Calculated properties

Crystal, Symmetry, System, Theory, Remark, Formation energy E_f [eV]
hexagonal VTaSe4, No. 187, "neutral vanadium-on-Ta antisite, 24-atom supercell at -0.8% equibiaxial strain parallel to (0001), pure elements as reservoirs", LDA, doubtful: it includes the strain energy of another functional's geometry, 0.4
BN, P-6m2, "neutral N vacancy (site 2 of 2), 36-atom cell, B-rich", LDA, doubtful: it includes the strain energy of another functional's geometry, 5.4